Computed values

compound & symmetry & system & theory & remark & result \\
\hline
InN (indium mononitride) & P63mc & threading mixed dislocation (TMD), Burgers vector 1/3⟨11-23⟩, line along [0001], glide plane (1-100), core structure: 5/7 ring, dipole array with cores 21 Å apart & HSE06 on r2SCAN geometries & not checked against measurements; the cell has little or no gap, so it may not be converged; an electronic state is unsure & E_core + E_el per unit length of dislocation 2.856 eV/Å \\
a shorted capacitor of polar (Pca21) Hf0.5Zr0.5O2 (001) between Ti-ended TiN(111) electrodes & - & 8 cation planes thick, ordered alloy, rock-salt TiN strained to fit the film, abrupt single-domain model, polarization counted from cubic fluorite, with 1/6 O removed for each outermost cation at its top interface, polarized toward the top interface, at the interface that the polarization points away from & r2SCAN+rVV10 & not checked against measurements & areal density of Hf(film)–Ti(electrode) contacts 12.6 per nm²; minimum distance between Hf in the film and Ti in the electrode 2.92 Å; average length of interfacial contacts between Hf atoms of the film and Ti atoms of the electrode 3.39 Å \\
diamond cubic Si & Fd-3m & Tl on Si's site, charge -1, no free-carrier scattering, 1e20 defects/cm³, 300 K, relaxation-time approximation & r2SCAN + T-matrix and Boltzmann transport & this method missed its lab check on dopants that give free carriers & phonon frequency at 50% cumulative lattice thermal conductivity 3.8 THz; mean free path below which phonons carry 50% of the heat 85 nm \\
the reactant complex of the gas-phase reaction MoH2Cp2 + Si(NH2)3 → MoHCp2 + SiH(NH2)3 & - & doublet; second reactant: a molecular model of a K centre, which is a threefold Si with an unpaired electron; surface modeled: silicon nitride & ωB97X-D3(BJ) & - & integrated spin density on the atoms of reactant 1 0.97 \\
OH-terminated amorphous InGaZnO4 (6.9 OH/nm²) & - & reaction O-W(NtBu)2(NMe2)* + H2O → O-W(NtBu)2(OH)* + HNMe2 (co-reactant's ligand exchange; following O-H* + W(NtBu)2(NMe2)2 → O-W(NtBu)2(NMe2)* + HNMe2; the grafted W is bonded to one O and one OH of the surface), 1.16 nm² cell & r2SCAN+rVV10 & not checked against measurements; one patch of a glass that a learned potential made & adsorption energy of the reactant before it reacts (negative values mean binding) -0.99 eV; ΔE_rxn from the separated reactants to the separated products -0.49 eV; reaction energy from separated reactants to separated products, best site found -0.58 eV; energy change from separated reactants to products still adsorbed on the surface -0.54 eV; energy needed to release the adsorbed product into the gas phase 0.05 eV \\
a shorted capacitor of tetragonal (P4mm) BaTiO3 (001) between Pt(001) electrodes & - & 17 cation planes thick, ending in TiO2, at -1% biaxial strain, fcc Pt strained to fit the film, abrupt single-domain model & TASK on r2SCAN+rVV10 geometries & not checked against measurements; sensitive to the k-mesh; carriers spilled into the film in r2SCAN+rVV10, so barriers and fields reflect a pinned band edge, not the interface & out-of-plane electric field E_z inside the film (negative if antiparallel to P) -2.8 MV/cm \\
hexagonal ZnO (P63mc) with Al substituting for 6.25% of the Zn atoms (2.6×10²¹ cm⁻³) & - & periodic array of neutral dopants, at the undoped r2SCAN lattice, no spin-orbit coupling & TASK on r2SCAN geometries & not checked against measurements & computed bandgap of the undoped material 2.068 eV \\
hydroxylated α-Al2O3(0001) termination with 15.3 μ-OH/nm² & - & surface Al atom (bonded to 5 O, and to S of the adsorbate; 0.8 Å below the adsorbate-free surface's top heavy atom) beside the adsorbed product of the step OH* + EtSH → SEt* + H2O, coverage 0.73 per nm² & r2SCAN+rVV10 & the product may have lower forms & shortest Al-O bond distance 1.81 Å; largest bond length d(Al–O) 1.96 Å; Al–S(ads) bond length 2.54 Å \\
Pt2Mo-type VNi2 & Immm & r2SCAN structure, axes a < b < c & HSE06 + Boltzmann transport with a constant mean free path & the same calculation in r2SCAN missed its lab check; so anisotropic that a polycrystal's value can lie far from the mean & 1/(e·abs(mean R_H)) at 295 K 27.5 ×10²² cm⁻³; Hall mobility per nm of mean free path at 295 K 0.342 cm²/(V s) \\
Ge(100)-(2×1), with one H on each dimer atom & - & etch step (*Ge)2(*GeH)GeH + H2O(g) → (*Ge)(*GeH)GeH(OH) + *GeH (H2O breaking the Ge-Ge back bond), 1.28 nm² cell & r2SCAN+rVV10 & not checked against measurements & ΔE_ads before reaction (negative if bound) -0.26 eV; reaction energy from the separated reactants to the product 0.69 eV \\
hcp Ru(0001) / D513 Pd2Al3(11-20) junction & - & listed from the bottom up, matched at 12:2 surface cells, strained by up to 2.4%, close-packed rows parallel & RPBE & the same calculation in r2SCAN missed its lab check; an idealized interface & work of adhesion between lower ruthenium and upper Pd2Al3 2.93 J m⁻² \\
amorphous gallium zinc oxide with an atomic Ga:Zn ratio of 1:1 & - & O atom (bonded to 1 Ga and 3 Zn at 1.87 to 2.08 Å), defect-free, quenched sample 1 & r2SCAN & such values missed their lab check; a learned potential made the glass & ¹⁷O quadrupole coupling C_Q (eQV_zz/h) 3.04 MHz; asymmetry parameter η of the electric field gradient tensor 0.87 \\
a-HfO2 with a surface OH coverage of 6.7 per nm² & - & full inhibitor layer of bis(dimethylamino)dimethylsilane (bound by SiMe2(NMe2)2 + H* → SiC4H12N* + C2H7N), 1.19 nm² cell, 1.7 molecules per nm² & r2SCAN+rVV10 & this method missed its lab check on layers' densities and losses; one patch of a glass that a learned potential made; sensitive to the site; the full layer is bonded otherwise than a lone molecule & mean ΔE_rxn per molecule -1.33 eV; reaction energy of putting back the most weakly held molecule -1.28 eV \\
an interstitial O2 molecule in amorphous Ga-Zn oxide (Ga:Zn = 2:1) & - & at a site beside a void where it rests at charge 0 as a triplet O2 molecule, with O bonded to Zn at 2.34 Å, and O bonded to no metal, Fermi level at the conduction band minimum, against O2 gas & DD-PBE0 & a learned potential made the glass; not checked against measurements, and a related check on crystals missed; without dispersion; one site in one model; includes a lasting rearrangement of the glass & energy required to form the defect in charge state 0 1.14 eV \\
hydroxylated α-cristobalite SiO2(101) (4.9 OH/nm², single silanols) & - & etch step (*O)2SnF2 + HF(g) + H2O(g) → (*O)SnF3···*OH + H2O(g) (HF adding across the Sn-O back bond, with H2O as the proton's relay; once the site has reacted with 1 HF; Sn in place of the reacting Si atom; the site also has a dative bond to *OH), 1.63 nm² cell & r2SCAN+rVV10 & the saddle covers only a later part of the step & Sn-F distance at the transition state (a bond that the reaction forms) 1.97 Å; O-H distance at the transition state (a bond that the reaction forms, shorter of two) 0.99 Å; O-H distance at the transition state (a bond that the reaction forms, longer of two) 1.21 Å; fluorine–hydrogen separation in the transition state for the bond that breaks 1.58 Å; oxygen–hydrogen separation in the transition state for the bond that breaks 1.22 Å; lower bound on the magnitude of the TS imaginary frequency 227 cm^-1 \\
clean platinum (111) surface & - & reaction Hf(NMe2)4 → C8H23HfN4* + H* (by C-H scission; Hf(NMe2)4 = tetrakis(dimethylamido)hafnium) at a full inhibitor layer of ethanol (bound by EtOH → C2H5O* + ½ H2; 4.2 per nm²), 1.67 nm² cell & rev-vdW-DF2//r2SCAN+rVV10 & not checked against measurements; the reference layer relaxed to a lower form & ΔE_r for forming the adsorbed products from the non-interacting reactants -0.93 eV \\